Computed values

Task: estimate the HSE06 result for H₈Mn₃P₂O₁₂ (P2₁/c) (remark: not the ground state).
Answer: mean distance between the Mn site and its first-shell neighbors 2.192 Å

Q: What does r2SCAN give for Sr₂Mn₂CP₂ (C2/m)?
A: The mean distance between the Mn site and its first-shell neighbors is 1.801 Å.

Task: estimate the r2SCAN result for Mn₇Ga₂O₆ (C2/m).
Answer: mean distance between the Mn site and its first-shell neighbors 2.051 Å